Simulation summary

crystal  space group  case  theory  remark  substitution energy [eV]
Sr4N2BrI  R-3m  substitutional P on the N site (PN), sublattice concentration 1/8  HSE06  doubtful: it includes the strain energy of another functional's geometry  -0.72
SrBi2O4  C2/m  Ba substituting for Sr, 1 in 4  LDA  doubtful: it includes the strain energy of another functional's geometry  0.25
chalcopyrite-type zinc tin diphosphide  -  substitutional Hf on the Zn site (HfZn), sublattice concentration 1/8  LDA  doubtful: it includes the strain energy of another functional's geometry  0.84
distrontium copper trioxide (Sr2CuO3)  Immm  substitutional Pb on the Sr site (PbSr), sublattice concentration 1/10  PBEsol  -  3.85